DFT results

DFT-PBE run on tetragonal K2ClBr (space group P4/mmm), at 1.5 GPa finished: relative volume variation = -7.977 %